Computed values

Task: estimate the SevenNet-l3i5 (machine-learned potential) result for TaMoC2 in P-6m2.
Answer: energy of formation -0.14 eV per atom

Task: estimate the r²SCAN result for Cu2MoRu in P4/mmm.
Answer: energy of formation 0.29 eV per atom